Lu<sub>3</sub>NiGa<sub>3</sub>Ge<sub>2</sub> [P-62m, No. 189] by r2SCAN -> magnetic moment 0.00 μB per atom